Simulation summary

## loss of one H atom from adsorbed CCHCHCHCC to the Ru(101̄5) surface, leaving CCHCCHCC* and H*
rev-vdW-DF2 results
remark: the barrier may be far too high, as the path may not begin at the reactant's lowest pose
carbon-hydrogen distance in the activated complex (bond being broken): 1.76 Å
abs(ν_imag) at the TS, rigid slab: 314 cm^-1
Bader charge on the adsorbate in the transition state (net): -1.60 e
ZPE correction to E_a,fwd: -0.20 eV